According to PBEsol+DMFT, a Na dopant on a Co site in cubic Co₂Ta (space group Fd-3m, no. 227) (1 out of 16) has a largest long-lived d-shell local moment in the paramagnetic state of 0.242 μB and a max. d-shell μ_inst of 1.481 μB.
According to PBEsol+DMFT, Sc3Zr3MnAs2 (space group P31m) has a largest long-lived d-shell local moment in the paramagnetic state of 0.514 μB and a max. d-shell μ_inst of 2.024 μB.
According to PBEsol+DMFT, ε-Co₃N has a largest long-lived d-shell local moment in the paramagnetic state of 0.519 μB and a max. d-shell μ_inst of 1.555 μB.
At the PBEsol+DMFT level, a (1 0 0)-oriented surface of tetragonal FeHfGe (space group I4/mmm, no. 139) (thickness t = 5.6 Å) shows a largest long-lived d-shell local moment in the paramagnetic state of 1.631 μB and a max. d-shell μ_inst of 2.222 μB.